DFT results

At the r²SCAN+rVV10 level, MgHg2CdS4 (space group I-42m) shows a magnetic moment of 0.0 μB per atom.
At the DFT-r2SCAN level, Mg2LiIO6 (space group R3) shows a ρ_calc of 4.34 g/cm³, a formation energy with respect to competing phases of -44 meV/atom and a cohesion energy of 4.12 eV/atom.
According to DFT-r2SCAN, Al5FeY (space group P4/mmm) has a magnetic moment of 0.0 μB per atom.
At the r²SCAN+rVV10 level, Sr3Pd3Sn (space group Cmcm) shows a magnetic moment of 0.0 μB per atom.
At the DFT-r2SCAN level, the (101) surface of TaSi (space group Immm) shows a vacuum work function of 3.3 eV.
At the DFT-r2SCAN level, Rh2NiSr2 (space group Cmce) shows a mean atomic volume of 22 Å3/atom.
At the DFT-r2SCAN level, the (110) face of Fe4Ta4Si7 (space group I4/mmm) shows a surface energy γ of 2.2 J/m2.
According to the study of a defect in HSE06 (with r²SCAN's lattice and size correction), a Nb_Sc center in bixbyite Sc2O3 has a donor level below the CBM (HSE06) of 1.42 eV, a defect acceptor ionization energy EA − EV calculated with HSE06 of 4.93 eV and an ionisation energy of the defect's deepest level with respect to the nearer band edge (HSE06) of 2.38 eV.
At the an optimally tuned hybrid (PBE-based) level, SnZnCs2Te4 (space group I-42m) shows a tuned fraction of short-range exact exchange of 34.4 % and a spread Ω of the Wannier function used in the optimal tuning of 3.35 Å².
According to r²SCAN+rVV10, the (100) face of Pb6O10B3Br (space group Pbcm) has a surface energy γ of 0.4 J/m2.
At the DFT-r2SCAN level, Th2C (space group Fd-3m) shows a mean atomic volume of 25 Å3/atom.
According to r²SCAN+U, the (02-21) face of hexagonal FeNaCs2F6 (space group R-3m) has a surface energy γ of 0.4 J/m2.
At the DFT-HSE06 level, V2InO6 (space group C2/m) shows a theoretical band-gap energy of 2.5 eV.
At the DFT-r2SCAN level, Li2MnSiS4 (space group I-4) shows a site magnetic moment (max.) of 4.19 μB, a Js of 0.00 T and a FM stabilisation energy against the most favourable competing order of -6 meV per magnetic atom.
At the DFT-r2SCAN level, WLuN2 (space group P6_3/mmc) shows a magnetic moment of 0.0 μB per atom.
At the r²SCAN+U+rVV10 level, the (121) face of MoYO3 (space group Pnma) shows an ionization potential (IP) of 4.4 eV.
According to DFT-r2SCAN, Zr5NiSn3 (space group P63/mcm) has a heat of formation of -0.6 eV/atom.
According to DFT-r2SCAN, PbZnCa (space group P6_3mc) has a magnetic moment of 0.0 μB per atom.
According to DFT-HSE06, CdCu2GeTe3Se (space group Cm) has a heat of formation of -0.3 eV/atom.
According to DFT-r2SCAN, half-Heusler SnAuSc (space group F-43m) has a heat of formation of -0.5 eV/atom.
At the DFT-r2SCAN level, Al5Ir3Y2 (space group Ibam) shows a magnetic moment of 0.0 μB per atom.
According to r²SCAN+rVV10, Ba3SrZn2W2O12 (space group R3m) has a bulk elastic modulus of 151 GPa.
According to DFT-r2SCAN, Pd3Fe2 (space group Cmcm) has a heat of formation of -0.1 eV/atom.
At the r²SCAN+rVV10 level, VRbN2 (space group I-42d) shows a heat of formation of -1.0 eV/atom.
At the DFT-r2SCAN level, VTaO4 (space group I4_1md) shows a ρ_calc of 7.42 g/cm³ and a cohesion energy of 6.94 eV/atom.
At the DFT-r2SCAN level, Cd3Dy (space group Cmcm) shows a mean atomic volume of 23 Å3/atom.
According to DFT-r2SCAN, the (110) surface of Ti3Cu (space group P4/mmm) has a vacuum work function of 4.0 eV.
At the DFT-r2SCAN level, the (10-12) surface of SrInReO6 (space group P-31c) shows a surface energy γ of 0.7 J/m2.
According to DFT-r2SCAN, Ti7PtAl24 (space group P4/mmm) has a mean atomic volume of 16 Å3/atom.
According to DFT-r2SCAN, Al11La (space group I4_1/amd) has a bulk elastic modulus of 81 GPa.
According to RPBE, the (111) face of Ga2Zr4S (space group Pbam) has a DFT (RPBE) adsorption energy for N* of -2.78 eV.
According to DFT-r2SCAN, Ru3Np2Ge (space group R-3m) has a magnetic moment of 1.0 μB per atom.